According to r²SCAN, tetragonal Ga3CuP2Se2 (space group P-4m2) has an electronic dielectric permittivity εel (r2SCAN meta-GGA) of 9.36.

At the r²SCAN level, rhombohedral ScLu3O6 (space group R-3) shows an electronic dielectric permittivity εel (r2SCAN meta-GGA) of 3.94.

At the r²SCAN level, CsLiZnO2 (space group I-4m2) shows an electronic dielectric permittivity εel (r2SCAN meta-GGA) of 3.60.

At the r²SCAN level, hexagonal Cd4CaO5 (space group P-6m2) shows an electronic dielectric permittivity εel (r2SCAN meta-GGA) of 5.01.

At the r²SCAN level, hexagonal LaHCl2 (space group P63/mmc) shows an electronic dielectric permittivity εel (r2SCAN meta-GGA) of 3.65.

At the r²SCAN level, Sc2O2Se (space group P-3m1) shows an electronic dielectric permittivity εel (r2SCAN meta-GGA) of 6.49.

According to r²SCAN, cubic bismuth orthosilicate (space group I-43d) has an electronic dielectric permittivity εel (r2SCAN meta-GGA) of 3.93.

According to r²SCAN, trigonal BaK2O2 (space group P-3m1) has an electronic dielectric permittivity εel (r2SCAN meta-GGA) of 3.33.